Benchmark for Mn5(HAsO4)2(AsO4)2·4H2O (C2/c)

### Density
| source | value | notes |
|---|---|---|
| r2SCAN+U | 3.66 g/cm³ | calculated |
| expt. | 3.72 g/cm³ | villyaellenite, calculated from X-ray cell |